Task: estimate the HSE06 result for a Ca_Si center in alpha-silicon nitride [P31c] (Wyckoff 6c, CN = 4 (N), d_avg = 1.74 Å) (remark: a charge may not be stable; the host's gap may be too narrow).
Answer: ε(-/2-) − Ev 2.70 eV and Ec − ε(-/2-) 3.43 eV

Q: What does r²SCAN with HSE06 band edges give for a S_O center in monoclinic hafnia [P2₁/c] (4e Wyckoff site with mixed coordination by hafnium (3) and oxygen (1), ⟨d⟩ = 2.19 Å over all neighbours) (remark: a charge may not be stable; the host's gap may be too narrow; the carriers probably lie mostly on the host's atoms)?
A: The ε(0/2-) − Ev is 5.51 eV and the Ec − ε(0/2-) is 0.17 eV.

Task: estimate the HSE06 result for a Na_C center in 4H-silicon carbide (at the 2b Wyckoff position with 4 Si nearest neighbours, average distance 1.88 Å) (remark: the host's gap may be too narrow).
Answer: ε(3+/2+) − Ev 1.14 eV, Ec − ε(3+/2+) 2.00 eV, ε(2+/+) − Ev 1.58 eV and Ec − ε(2+/+) 1.56 eV

Q: What does HSE06 give for free-standing 2H-WSe₂ monolayer with an adsorbed Ru atom (remark: the same atoms are lower as another defect; such values missed their lab check)?
A: The ε(+/0) − Ev is 0.70 eV, the Ec − ε(+/0) is 1.37 eV, the ε(+1/0) vs. vacuum is -4.77 eV, the ε(0/-) − Ev is 1.90 eV, the Ec − ε(0/-) is 0.17 eV and the ε(0/-1) vs. vacuum is -3.57 eV.

Q: What does rev-vdW-DF2 give for free-standing 2H-MoS₂ monolayer with an adsorbed Sn atom (remark: such values missed their lab check)?
A: The ε(2+/+) − Ev is -0.12 eV, the Ec − ε(2+/+) is 1.85 eV, the ε(+2/+1) vs. vacuum is -6.28 eV, the ε(+/0) − Ev is 0.93 eV, the Ec − ε(+/0) is 0.79 eV and the ε(+1/0) vs. vacuum is -5.23 eV.

Task: estimate the r2SCAN result for a Ge_Zr center in monoclinic zirconium dioxide [P2₁/c] (most stable geometry for each charge state) (remark: not checked against measurements).
Answer: ε(0/2-) − Ev 3.04 eV, rate of change with pressure of ET − EV for the (0/-2) level 46 meV/GPa and pressure coefficient of EC − ε(0/-2) -45 meV/GPa

Task: estimate the DD-RSH-CAM result for a Nᵢ center in HfZrO₄ (HZO) [P1̄] (alloy with an ordered atomic arrangement) (remark: a lower state may be missing; this method missed its lab check).
Answer: ε(3+/2+) − Ev 1.67 eV, Ec − ε(3+/2+) 4.85 eV, ε(2+/+) − Ev 2.88 eV, Ec − ε(2+/+) 3.64 eV, ε(+/-) − Ev 3.27 eV and Ec − ε(+/-) 3.24 eV